First-principles data

Calculations on Cl diffusion along the coincidence interface of Cu(111) with C-terminated 3C-SiC(-1-1-1) (matched at 13:9 surface cells, rotated by 13.9°, SiC strained by -1.4% and -1.4%) with DFT (PBEsol) (remark: the same calculation in r2SCAN missed its lab check; an idealized interface) yield an Em(Cl_Cu–V_Cu) along [-101] of 1.80 eV and an Em(Cl_Cu–V_Cu) along [1-21] of 1.80 eV.